Simulation summary

r²SCAN+rVV10 run on clean (2 × 1) Ge(001) surface, band of the umbrella of GeH3 bonded to Ge (one mode per cell) at the reacting site after the step GeH4(g) → GeH3* + H* (at the two atoms of one dimer (bare Ge and bare Ge)), in-plane cell area of 2.6 nm² (remark: the product may have lower forms) finished: harmonic wavenumber = 770 cm-1, harmonic wavenumber with D in place of H = 553 cm-1
HSE06 on r²SCAN+rVV10 geometries run on wz-Zn0.67Mg0.33O with Sc and compensating vacancies on 8.33% and 4.17% of the cation lattice sites, respectively, σ = 0, Zn26Mg16Sc4O48 SQS (one configuration), homogeneous P reversal, wurtzite → h-BN-like → inverted wurtzite finished: calculated band gap (at the transition state) = 3.22 eV
harmonic transition-state theory on r²SCAN+rVV10//rev-vdW-DF2 run on decomposition of surface-bound Si2H6 to surface-bound SiH3SiH2 and H on Si-terminated IrSi(011) (b < a < c) bearing an F precoverage of 5.1 per nm², in-plane cell area 1.57 nm² (remark: the same calculation in rev-vdW-DF2 missed its lab check on clean surfaces' barriers; a bond is so stretched that an adsorbate may be little more than its pieces) finished: log10 of the backward rate constant in s⁻¹ (300 °C, per site at unit coverages) = -7.5
PBEsol on r²SCAN geometries run on RhSi (Pnma), Ca_Si, chemical potentials bounded by the elemental phases or spontaneous vacancy formation, competing compounds not considered (remark: not checked against measurements) finished: solution energy (Rh-rich, Ca from bulk Ca) = 1.09 eV, solution energy (Si-rich, Ca from bulk Ca) = 2.86 eV
HSE06 hybrid DFT run on tetragonal TiSrO3, Ag_Ti, total spin moment of 1 μB in the 0 charge state and 2 μB in the -1 charge state (remark: one charge is never the lowest (negative U); depends on the cell's size; may include a distortion of the host itself) finished: mass-weighted displacement ΔQ between the charge states (0/-1) = 2.00 amu^½ Å, largest displacement of an atom between the charge states (0/-1) = 0.14 Å
DFT (PBEsol) run on single W adatom on 3% biaxially tensile-strained Ti(0001) (remark: functionals disagree on its spin) finished: distance to the nearest Ti atom (at its lowest site) = 2.38 Å, height above the clean surface's outermost atom (at its lowest site) = 1.50 Å, magnitude of its Hirshfeld spin moment (at its lowest site) = 0.02 μB
rev-vdW-DF2//r²SCAN+rVV10 run on initially clean GaN(10-10) with 2.0 adsorbed HBr molecules per nm², surface area of 0.99 nm² per cell finished: shift of the vacuum level from the unmodified surface (against the potential deep in the slab) = 0.68 eV
RPBE on r²SCAN geometries run on PtAl2 (Fm-3m), Zn migration by the vacancy mechanism, on Al's site, paired with a vacancy of Al (remark: not checked against measurements) finished: solute-vacancy binding energy (positive if they attract) = 0.02 eV
HSE06 ΔSCF on r²SCAN geometries run on 4H-SiC (P6_3mc), C_i–Sc_Si pair, 4H polytype, charge -1, on the Si site with 4 C at 1.88 to 1.89 Å and the C site with 4 Si at 1.89 Å, atom: C with 3 Si at 1.80 to 1.81 Å and 1 Sc at 2.14 Å, 2.1 Å from the defect (remark: such values missed their lab check) finished: core-level C 1s binding-energy shift (relative to the same site in the perfect crystal) = -1.80 eV, core-level C 1s binding-energy shift (relative to the mean over C's sites in the perfect crystal) = -1.82 eV
HSE06 hybrid DFT run on tetragonal GeO2, Fe_Ge, charge 0, spin 1, about D2h symmetry, nucleus: Fe with 6 O at 1.87 to 1.88 Å, part of the defect and with the most spin (remark: transition-metal guests' couplings missed their lab check; the orbital term is left out, and may be large) finished: isotropic ⁵⁷Fe hyperfine coupling a = -15.7 MHz, axial ⁵⁷Fe hyperfine coupling b (A∥ = a + 2b) = 11.8 MHz
rev-vdW-DF2 run on dissociation of adsorbed SiH2Cl2 into adsorbed SiH2Cl and Cl on Rh(100) (remark: this method missed its lab check; it probably has a faster way to split; no saddle was found on the path; a reactant or product has no intact minimum; further bonds break past the saddle) finished: energy of the proposed path's top above the adsorbed reactant = 0.00 eV, energy of the proposed path's top relative to the gas-phase reactant = -0.65 eV
HSE06 hybrid DFT run on H interstitial near the o-HfO2(100)/a-SiO2 interface, 4.0 Å on the HfO2 (orthorhombic) side of interface 2, bonded to 1 oxygen at charge +1 but to 3 hafnium at charge -2 (remark: one site in one model; its depth differs with its charge; this method missed its lab check) finished: isotropic Hf-177 hyperfine coupling of the atom with the most spin (charge state -2) = 1.2 MHz
PBEsol on r²SCAN geometries run on RuTi (Pm-3m), Ga on Ti's site (remark: not checked against measurements) finished: solution energy (against bulk Ga and bulk Ti) = 0.15 eV
PW6B95-D3(BJ)//ωB97X-D3(BJ) run on gas-phase insertion reaction of SiF2 with WOF4 giving WO(SiF3)F3 (remark: the same calculation in ωB97M-V missed its lab check on transition metals' reaction enthalpies) finished: reaction enthalpy at 298 K = -140.4 kJ/mol
TASK run on H interstitial close to the Ge(111)/GeO2 interface, 1.5 Å from interface 1 in a-GeO2, bonded to 1 O for q = +1 and to 1 O for q = -1 (remark: one site in one model; the H stays a proton, with its electrons on the stack's own atoms; the same calculation in HSE06 missed its lab check) finished: effective correlation energy U (charge 0) = 0.43 eV
rev-vdW-DF2//r²SCAN+rVV10 run on clean InP(111)A-2×2, reaction Ga(C2H5)3(g) → Ga(C2H5)2* + C2H5* (dissociative adsorption; Ga(C2H5)2 goes to the P atom and C2H5 to the In atom) at two bonded surface atoms (bare In and bare P), 1.80 nm² cell (remark: not checked against measurements) finished: adsorption energy before reaction (negative if bound) = -0.80 eV, reaction energy (from the separated reactants to the product) = -1.31 eV
PBEsol on rescaled r²SCAN geometries run on AlTiN2 (I4_1/amd), Br at a vacancy trap on the N sublattice, Br adjacent to 3 Al, 3 Ti, 10 N (vacancy creation included, Br from HBr → H2 release, removed N to the pure element) (remark: not checked against measurements) finished: solution energy (without zero-point energy) = 7.80 eV, solution energy (with zero-point energy from r2SCAN) = 7.82 eV
r2SCAN meta-GGA run on sinoite (Si2N2O), F_O, total spin moment of 0 μB in the +1 charge state and 1 μB in the 0 charge state (remark: one charge is never the lowest (negative U); this method missed its lab check) finished: transition level above valence band (+1/0) = 3.78 eV, transition level below conduction band (+1/0) = 1.84 eV
HSE06 hybrid DFT run on β-Si3N4 (P63/m), interstitial Ir, charge 0, spin 1/2, about C1 symmetry, nucleus: N with 3 Si at 1.73 to 1.74 Å, 3.18 Å from the atom with the most spin finished: net p spin on the atom (in its PAW sphere) = 0.006 electrons
DFT (PBEsol) run on Gd-doped antipolar orthorhombic Pbca Hf0.25Zr0.75O2 with 12.5% Gd on the cation sites and 3.12% charge-compensating O vacancies on the O sites, zero stress, one Zr21Hf7Gd4O62 special quasirandom structure (SQS) (remark: not checked against measurements; the polar phase is strongly distorted; a more distorted form of the stress-free polar phase is lower) finished: energy relative to the polar Pca21 phase = -20.8 meV per formula unit
HSE06 hybrid DFT run on interstitial H atom in the vicinity of the a-La2O3/a-SiO2 interface, 2.4 Å from interface 1 in a-SiO2, bonded to 1 O for q = +1 and to 1 Si for q = -1 (remark: one site in one model; a metastable level; this method missed its lab check) finished: transition level above valence band of amorphous La2O3 (+1/0) = 3.74 eV, transition level below conduction band of amorphous La2O3 (+1/0) = 0.99 eV, transition level above valence band of amorphous SiO2 (+1/0) = 5.77 eV, transition level below conduction band of amorphous SiO2 (+1/0) = 1.71 eV
harmonic transition-state theory on r²SCAN+rVV10//rev-vdW-DF2 run on elementary step CH3CH(CH3)OH* → CH3CH(CH2)OH* + H* on PF3-covered Ir(111) with 2.9 preadsorbed PF3 per nm², in-plane cell area 1.03 nm² (remark: the same calculation in rev-vdW-DF2 missed its lab check on clean surfaces' barriers; any barrier to entering the layer is left out; may be too fast, as any rise to the separated fragments isn't counted) finished: log10 of the reaction probability per collision from the gas (300 °C, if the layer doesn't block it) = -0.3
r2SCAN meta-GGA run on amorphous In-Ga-O with In:Ga = 1:5, O atom (bonded to 2 In and 2 Ga; 2.54 Å from the defect) at interstitial H (charge +1; as a hydroxyl; nearest metals Ga at 2.3 Å, Ga at 2.5 Å, In at 2.8 Å, Ga at 2.8 Å and In at 3.3 Å) (remark: not checked against measurements; a learned potential made the glass; includes a lasting rearrangement of the glass; without the cell's charged background, about 0.2 eV higher per unit of positive charge; with the core hole its sign may differ) finished: initial-state O 1s binding-energy shift (relative to its element's mean in the defect-free film) = -0.22 eV, initial-state O 1s binding-energy shift (relative to the same atom without the defect) = -0.16 eV
HSE06 hybrid DFT run on a Si vacancy near the interface of Al2O3 on Si(001), 8.6 Å into the Si from interface 1, the upper (001) face of Si against Al2O3, at a site bonded to 4 Si (remark: one site in one model; one charge is only metastable; a nearby site is lower; a lower state of another sort isn't counted; this method missed its lab check) finished: transition level above valence band of Si (+2/+1) = -0.29 eV, transition level below conduction band of Si (+2/+1) = 1.42 eV, transition level above valence band of amorphous Al2O3 (+2/+1) = 1.92 eV, transition level below conduction band of amorphous Al2O3 (+2/+1) = 3.51 eV
r2SCAN meta-GGA run on amorphous indium gallium zinc oxide with an atomic ratio of In:Ga:Zn = 3:2:1, O atom (bonded to 3 In; 3.08 Å from the defect) at an O vacancy (charge 0; the missing O was bonded to 4 In; nearest metals In at 1.7 Å, In at 2.1 Å, In at 2.1 Å, In at 2.3 Å and Ga at 3.3 Å) (remark: such values missed their lab check; a learned potential made the glass) finished: quadrupole coupling C_Q of ¹⁷O = 5.88 MHz, field-gradient asymmetry η = 0.47
DD-PBE0 on HSE06 geometries run on α-Al2O3, La_Al–Cl_O pair, charge 0, spin 1/2, about C1 symmetry, nucleus: Al with 5 O at 1.79 to 1.95 Å and 1 Cl at 2.25 Å, 3.4 Å from the atom with the most spin (remark: this charge is never the stable one; the isotropic part lacks core polarization) finished: isotropic ²⁷Al hyperfine coupling a = 52.4 MHz, axial ²⁷Al hyperfine coupling b (A∥ = a + 2b) = 1.36 MHz
RPBE//r²SCAN+rVV10 run on Ni(111) with an adatom, reaction Ni* + 2 Htfac(g) → Ni(tfac)2(g) + H2(g) (tfac = trifluoroacetylacetonate) at the added Ni atom (originally bonded to 3 Ni), surface area of 1.30 nm² per cell (remark: not checked against measurements; another spin state is close in energy) finished: overall reaction energy per atom removed = -0.41 eV
r2SCAN meta-GGA run on amorphous In-Ga-O with In:Ga = 1:2, O atom (bonded to 3 Ga at 1.86 to 2.00 Å), quenched structure 6, no defects (remark: such values missed their lab check; a learned potential made the glass) finished: quadrupole coupling C_Q of ¹⁷O = 5.57 MHz, field-gradient asymmetry η = 0.68
r²SCAN on r²SCAN+rVV10 geometries run on freestanding (110)-oriented rutile TiO2 (P42/mnm) film 6 cation layers thick, (2×1) slab cell, clean, 1 La-for-Ti and 1 F-for-O substitutions per 38 Å² surface unit cell, dopants in the subsurface cation layer (second from the surface) (remark: not checked against measurements) finished: solution energy (taking up hexagonal La2O3 and HF and giving off rutile TiO2 and H2O) = 0.568 eV per La, change on doping in the vacuum-level step (face near the dopants minus far face) = 0.45 eV
DFT (PBEsol) run on Ir diffusion along the (11-21)[1-100] symmetric tilt grain boundary in hcp Ru (remark: the same calculation in r2SCAN missed its lab check) finished: migration barrier of the pair of substitutional Ir and a vacancy on Ru sites (along [1-100]) = 1.52 eV, migration barrier of the pair of substitutional Ir and a vacancy on Ru sites (along [11-2-6]) = 1.53 eV
r2SCAN meta-GGA run on zinc blende GaAs, Se_As–Be_Ga pair, charge 0, C3v symmetry, atom: the defect's Be, with 3 As and 1 Se as neighbours finished: on-site force constant (stiffest axis, with all other atoms held) = 7.40 eV/Å², on-site force constant (middle axis, with all other atoms held) = 7.38 eV/Å², on-site force constant (softest axis, with all other atoms held) = 4.21 eV/Å²
LAK on r²SCAN geometries run on BP (F-43m) with Si on 6.25% of the B sites (2.7×10²¹ cm⁻³), periodic array of neutral dopants, at the undoped r2SCAN lattice, no spin-orbit coupling (remark: not checked against measurements) finished: dopant scattering potential for electrons (rms matrix element times cell volume, between states 1.39 Å⁻¹ apart and 0.10 eV from the band edge) = 36 eV Å³